Task: estimate the r2SCAN+U result for monoclinic Cu$_6$Hf$_7$O$_{20}$S$_6$Sr$_9$ (space group P2/m).
Answer: net magnetic moment μ 0.00 μB/atom

Q: What does r2SCAN+rVV10 give for triclinic Cs$_{12}$GeSe$_{12}$Zn$_5$ (space group P1)?
A: The net magnetic moment μ is 0.00 μB/atom.

Q: What does r²SCAN give for trigonal Cu$_2$OTi$_2$ (space group P$\bar{3}$m1)?
A: The net magnetic moment μ is 0.00 μB/atom.

Task: estimate the r²SCAN result for cubic AgCeCu$_4$ (space group F$\bar{4}$3m) (remark: the magnetic order is undecided).
Answer: net magnetic moment μ 0.14 μB/atom

Task: estimate the r2SCAN+rVV10 result for CaAu2Te2 (space group I41/amd).
Answer: net magnetic moment μ 0.00 μB/atom

Task: estimate the r²SCAN result for hexagonal ordered PdTe$_{1.5}$Se$_{0.5}$ (space group P6$_3$mc).
Answer: net magnetic moment μ 0.00 μB/atom

Q: What does r²SCAN give for monoclinic B$_2$HIr (space group P2/c)?
A: The net magnetic moment μ is 0.00 μB/atom.

Q: What does r²SCAN give for NaAc2SbO6 (space group P21/c)?
A: The net magnetic moment μ is 0.00 μB/atom.

Q: What does r²SCAN give for ThTe (space group Fm-3m)?
A: The net magnetic moment μ is 0.00 μB/atom.

Q: What does r²SCAN give for orthorhombic Ni$_4$Pd$_4$W$_3$ (space group Immm)?
A: The net magnetic moment μ is 0.00 μB/atom.

Task: estimate the r²SCAN result for MoSi2CN3 (space group Pnma).
Answer: net magnetic moment μ 0.00 μB/atom

Q: What does PBEsol give for trigonal MgPd$_3$Te$_4$ (space group P$\bar{3}$m1)?
A: The net magnetic moment μ is 0.00 μB/atom.

Task: estimate the r²SCAN result for rhombohedral Ni$_4$Pt$_3$ (space group R$\bar{3}$m).
Answer: net magnetic moment μ 0.00 μB/atom

Task: estimate the r²SCAN result for Ba3Lu3H2O6F (space group C2).
Answer: net magnetic moment μ 0.00 μB/atom

Q: What does r²SCAN give for monoclinic Hf$_3$N$_8$Ti$_2$Zr$_2$ (space group C2/m)?
A: The net magnetic moment μ is 0.00 μB/atom.

Q: What does r2SCAN+rVV10 give for Y2CdSe4 (space group Pnma)?
A: The net magnetic moment μ is 0.00 μB/atom.

Task: estimate the HSE06 result for monoclinic Hf$_4$O$_{12}$ScTa (space group P2$_1$).
Answer: net magnetic moment μ 0.00 μB/atom

Q: What does r²SCAN give for trigonal Cu$_2$Se (space group P$\bar{3}$m1)?
A: The net magnetic moment μ is 0.00 μB/atom.

Q: What does r²SCAN give for tetragonal Hf$_{11}$N$_{16}$Nb$_5$ (space group I4mm)?
A: The net magnetic moment μ is 0.00 μB/atom.

Task: estimate the r²SCAN result for tetragonal As$_4$In$_2$SiZn (space group I$\bar{4}$).
Answer: net magnetic moment μ 0.00 μB/atom

Task: estimate the r2SCAN+rVV10 result for orthorhombic Ba$_2$N$_6$O$_6$Sr$_2$W$_3$Zr (space group Amm2).
Answer: net magnetic moment μ 0.00 μB/atom

Q: What does r²SCAN give for cubic Al$_2$FeIr (space group Fm$\bar{3}$m)?
A: The net magnetic moment μ is 0.03 μB/atom.

Q: What does r2SCAN+rVV10 give for Sc2BiO (space group P4/nmm)?
A: The net magnetic moment μ is 0.00 μB/atom.

Q: What does r²SCAN give for orthorhombic GeS$_4$Sc$_2$ (space group Ima2)?
A: The net magnetic moment μ is 0.00 μB/atom.

Q: What does r2SCAN+rVV10 give for monoclinic Ir$_3$ScSnTe$_2$Zr$_2$ (space group Cm)?
A: The net magnetic moment μ is 0.00 μB/atom.

Task: estimate the r2SCAN+U result for CsLi3Ni10Te2O18 (space group C2/m) (remark: the magnetic order is undecided).
Answer: net magnetic moment μ 0.12 μB/atom

Q: What does r2SCAN+rVV10 give for cubic HgMoTi$_2$ (space group Fm$\bar{3}$m)?
A: The net magnetic moment μ is 0.00 μB/atom.

Q: What does r²SCAN give for CoGa3(BO3)4 (space group P-1)?
A: The net magnetic moment μ is 0.00 μB/atom.

Task: estimate the LAK result for monoclinic Ba$_{20}$Ca$_{20}$Mg$_{19}$P$_{38}$Si$_3$ (space group Cm).
Answer: net magnetic moment μ 0.00 μB/atom

Q: What does r²SCAN give for Y3CuSiSe7 (space group P63)?
A: The net magnetic moment μ is 0.00 μB/atom.

Q: What does r²SCAN give for cubic Sc$_6$Nb$_2$C$_7$H (space group Fm$\bar{3}$m)?
A: The net magnetic moment μ is 0.00 μB/atom.

Q: What does r²SCAN give for AlGe14P (space group Pm)?
A: The net magnetic moment μ is 0.00 μB/atom.